{"compound": "initially bare Cu(111), then modified (added S: 1.5 per nm²)", "system": "recoil ejection of S from the surface, kick along the outward normal to the S atom, which has 3 S-Cu bonds to the surface and is outermost, 0.66 nm² cell at 0 K, one trajectory after a recoil of 5.005 eV", "method": "r2SCAN molecular dynamics", "greatest force pulling the S back [eV/Å]": 3.43, "rise of the S at the greatest force [Å]": 0.69, "angle of its flight from the normal (as the S comes clear) [degrees]": 3, "kinetic energy of its lateral motion (as the S comes clear) [eV]": 0.00, "kinetic energy of the slab (as the S comes clear) [eV]": 0.12, "largest displacement in the slab (as the S comes clear) [Å]": 0.25}
{"compound": "monolayer of MoS2, then modified (S replaced by 2 O: 2.9 per nm²)", "system": "recoil ejection of S from the surface, single recoil event of 7.75 eV, S knocked outward at 0° to the surface normal, starting 2.17 Å below the highest atom, 4 S-Mo bonds to the substrate, 1.40 nm² supercell at 0 K", "method": "r2SCAN molecular dynamics", "greatest force pulling the S back [eV/Å]": 4.60, "rise of the S at the greatest force [Å]": 0.89, "angle of its flight from the normal (as the S comes clear) [degrees]": 10, "kinetic energy of its lateral motion (as the S comes clear) [eV]": 0.02, "kinetic energy of the slab (as the S comes clear) [eV]": 1.01, "largest displacement in the slab (as the S comes clear) [Å]": 0.54}